{"formula": "bare Mo(110) versus amorphous Si3N4 with 4.3 NH2 and 4.3 NH per nm²", "case": "initial uptake of tetrakis(dimethylamido)molybdenum after the inhibitor bis(dimethylamino)dimethylsilane (100 Pa; a full layer wherever it stays), precursor at 10 Pa", "xc": "transition-state theory on rev-vdW-DF2//r²SCAN+rVV10 (no better than guessing on published processes)", "remark": "this method missed its lab check on sticking probabilities; first steps on ideal surfaces, not a film's selectivity; one patch of a glass that a learned potential made; the reference surface relaxed to a lower form; the slab has a lower form; this approach missed its lab check on selectivity; uptake on Mo(110) may be too high", "log10 of the ratio of the uptake rate on Mo(110) to that on Si3N4 at 150 °C": -16.1, "log10 of the ratio of the uptake rate on Mo(110) to that on Si3N4 at 250 °C": -13.5, "log10 of the ratio of the uptake rate on Mo(110) to that on Si3N4 at 350 °C": -11.8}